Computed values

TiPt9Cu2 [P4/mmm], neutral platinum vacancy (site 4 of 4), supercell of 48 atoms | MS-B86bl | electronic DOS in a window of about ±0.4 eV centered on the Fermi energy: 0.855 states/eV per atom